{"compound": "trigonal Cr4Ge2CN", "space_group": "P-3m1", "method": "DFT (r2SCAN)", "net moment [μB/atom]": 0.05}